## orthorhombic NbMo₅ (Cmmm, #65), +1% isotropic strain within the (001) plane
LDA results
density of states within about 0.2 eV of the Fermi level: 0.546 states/eV per atom

## tetragonal BaAl₄ (I4/mmm, #139), P = 6 GPa
optB88-vdW results
density of states within about 0.2 eV of the Fermi level: 0.250 states/eV per atom

## orthorhombic NbMoO₅ (Amm2, #38)
LDA results
density of states within about 0.2 eV of the Fermi level: 0.410 states/eV per atom
largest spin moment on one atom: 0.001 μB

## LaPtAl3 (I4mm)
rev-vdW-DF2 results
density of states within about 0.2 eV of the Fermi level: 0.502 states/eV per atom